Simulation summary

Within transition-state theory on PBEsol with r2SCAN+rVV10's prefactor, a Ru monomer on Cu(100) (remark: the same calculation in r2SCAN+rVV10 missed its lab check on barriers) is found to have a hop frequency per pathway in the easiest direction at 25 °C of 0.00075 s⁻¹, a hop frequency per pathway in the easiest direction at 100 °C of 1.1 s⁻¹, a hop frequency per pathway in the easiest direction at 250 °C of 4300 s⁻¹ and a hop frequency per pathway in the easiest direction at 400 °C of 420000 s⁻¹.